Formula  System  Theory  Remark  Desorption energy (E_des) [eV]
GaSb (110) surface, otherwise clean  reaction Cl* → Cl(g) (desorption of a radical) at a surface Ga atom, next to an unterminated Sb atom, 1.58 nm² supercell  HSE06-D3(BJ)//r²SCAN+rVV10  not checked against measurements; its electronic state is in doubt  2.79
GaP (110) surface, otherwise clean  reaction Ga(CH3)2* → GaCH3* + CH3(g) (desorption of a radical) at a surface P atom, 1.25 nm² supercell  r²SCAN+rVV10  not checked against measurements  2.61
otherwise clean InAs(001) with the β2(2×4) reconstruction  reaction Cl* → Cl(g) (desorption of a radical) at a surface As atom, a neighbouring As bears nothing, the dimer is a top one, 2.96 nm² cell  HSE06-D3(BJ)//r²SCAN+rVV10  not checked against measurements  2.04